Calculated properties

Al₂Cu₄NiTi (Pmmm), neutral antisite nickel on the aluminum sublattice (NiAl) (next to 2 Al, 8 Cu and 2 Ti), cell size N_atoms = 32 by r²SCAN -> density of states within about 0.4 eV of the Fermi level 0.582 states/eV per atom
Cu₂Nb (P6/mmm) by GGA-PBEsol -> lowest optical phonon at the zone centre (negative if imaginary) 109.9 cm⁻¹
GeGa2O4 (Ama2), Sn substituting for Ga, 1 in 12 by GGA-PBEsol -> net spin moment of the cell 1 μB, largest spin moment on one atom 0.188 μB
HfSe₃ (P2₁/m), bismuth-for-selenium substitution (BiSe) (site 2 of 3), 1 of 24 replaced by MS0 (remark: doubtful: it includes the strain energy of another functional's geometry) -> substitution energy 1.46 eV